First-principles data

Within r2SCAN+U, K₂MoF₆ (C2/m) is found to have a density ρ of 2.82 g/cm3.

Within r2SCAN, Al₂SnO₅ (C2/c) is found to have a density ρ of 5.25 g/cm3, an energy above the lowest-energy combination of other phases of 61 meV per atom and a crystal binding energy relative to isolated atoms of 5.79 eV per atom.